Simulation summary

## RuHF4* + H* → RuF4* + H2* step on the (0001) surface of Ru
rev-vdW-DF2 results
remark: this method missed its lab check; a much lower path may exist; DFT didn't follow the whole path
activation energy Ea (reference: reactants adsorbed separately): 1.22 eV

## surface reaction MoF* + H* = Mo* + HF* on the (321) facet of Mo
RPBE//rev-vdW-DF2 results
activation energy Ea (reference: reactants adsorbed separately): 2.30 eV

## reaction Rh(EtCp)(chd)* + O* → Rh(cyclo[C(CHCH3)CHCHCHCH])(chd)* + OH* on Rh(111), chd: 1,3-cyclohexadiene
r²SCAN+rVV10//rev-vdW-DF2 results
remark: the same calculation in rev-vdW-DF2 missed its lab check; the slab's lower magnetic state isn't used
activation energy Ea (reference: reactants adsorbed separately): 1.12 eV

## IrF6* + Si* → IrF5* + SiF* step on the (211) surface of Ir
r²SCAN+rVV10//rev-vdW-DF2 results
remark: the same calculation in rev-vdW-DF2 missed its lab check
activation energy Ea (reference: reactants adsorbed separately): 0.30 eV

## the reaction Ni(Cp)* + H* → Ni* + CpH* on Ni(111)
r²SCAN+rVV10//rev-vdW-DF2 results
remark: the same calculation in rev-vdW-DF2 missed its lab check; a lower path, on which other bonds change too, may exist; only an estimate, as no saddle converged
activation energy Ea (reference: reactants adsorbed separately): 1.51 eV

## RuCl2(CO)3* + SiH3* → RuCl(CO)3* + SiH3Cl* on Ru/Si-terminated RuSi(110) (CsCl-type)
rev-vdW-DF2 results
remark: this method missed its lab check; a lower path, on which other bonds change too, may exist; a much lower path may exist
activation energy Ea (reference: reactants adsorbed separately): 1.57 eV

## the reaction CH3NC(CH3)NCH2* + O* → CH3NC(CH3)NCH* + OH* on Co(0001)
RPBE//rev-vdW-DF2 results
activation energy Ea (reference: reactants adsorbed separately): 1.01 eV

## reaction Rh(Cp)* + H* → Rh* + CpH* on Si-terminated MnP-type RhSi(011) (axes b < a < c)
rev-vdW-DF2 results
remark: this method missed its lab check; the path may rise further; only an estimate, as no saddle converged
activation energy Ea (reference: reactants adsorbed separately): 2.28 eV

## the reaction SiN(CH3)2* + H* → HN(CH3)2* + Si* on Ni/Si-terminated NiSi(111)
r²SCAN+rVV10//rev-vdW-DF2 results
remark: the same calculation in rev-vdW-DF2 missed its lab check; the saddle is only one stage's, and another may be higher; a much lower path may exist; DFT didn't follow the whole path
activation energy Ea (reference: reactants adsorbed separately): 2.14 eV

## the reaction TiCpCl3* + H* → TiCpCl2* + HCl* on Si-terminated C54-TiSi2(111)
r²SCAN+rVV10//rev-vdW-DF2 results
remark: the same calculation in rev-vdW-DF2 missed its lab check; only an estimate, as no saddle converged
activation energy Ea (reference: reactants adsorbed separately): 0.99 eV

## formation of 2 OH* from H2O* and O* on the Si-terminated (10-12) facet of TaSi2
r²SCAN+rVV10//rev-vdW-DF2 results
remark: the same calculation in rev-vdW-DF2 missed its lab check; the surface itself rearranges
activation energy Ea (reference: reactants adsorbed separately): 0.17 eV

## N2H4* + Cl* → NH2NH* + HCl* step on the (111) surface of Cu
RPBE//rev-vdW-DF2 results
remark: a lower minimum lies just before the saddle
activation energy Ea (reference: reactants adsorbed separately): 1.25 eV

## reaction H2* + I* → HI* + H* on Si-terminated hexagonal MoSi2(10-11)
r²SCAN+rVV10//rev-vdW-DF2 results
remark: the same calculation in rev-vdW-DF2 missed its lab check; the surface itself rearranges; DFT didn't follow the whole path
activation energy Ea (reference: reactants adsorbed separately): 1.27 eV

## ALD surface step Ti(C2H5)I3* + H* → TiI3* + C2H6* on the Al-terminated γ-TiAl(110) slab
optB88-vdW//rev-vdW-DF2 results
remark: the same calculation in rev-vdW-DF2 missed its lab check; a much lower path may exist
activation energy Ea (reference: reactants adsorbed separately): 1.44 eV

## surface step Al(CH3)* + H* → Al* + CH4* on the Al/Co-terminated CoAl(110) surface
rev-vdW-DF2 results
remark: this method missed its lab check; a lower path, on which other bonds change too, may exist
activation energy Ea (reference: reactants adsorbed separately): 2.06 eV

## reaction MoI4* + H* → MoI3* + HI* on Si-terminated Mo3Si(110)
r²SCAN+rVV10//rev-vdW-DF2 results
remark: the same calculation in rev-vdW-DF2 missed its lab check; the barrier may be too low, as DFT didn't follow the whole path
activation energy Ea (reference: reactants adsorbed separately): 1.67 eV